Simulation summary

| Crystal | System | Method | Remark | Isotropic ¹⁷O hyperfine coupling a [MHz] | Axial ¹⁷O hyperfine coupling b (A∥ = a + 2b) [MHz] | Quadrupole coupling eQVzz/h of ¹⁷O [MHz] | Net spin on the atom (in its Voronoi cell) [electrons] |
|---|---|---|---|---|---|---|---|
| monoclinic hafnium oxide | Rh interstitial defect, charge 0, spin 1/2, about C1 symmetry, nucleus: O with 3 Hf at 2.09 to 2.23 Å and 1 Rh at 2.11 Å, 2.11 Å from the atom with the most spin | DD-PBE0 on HSE06 geometries | this charge is never the stable one | -24.2 | -9.90 | -2.79 | 0.055 |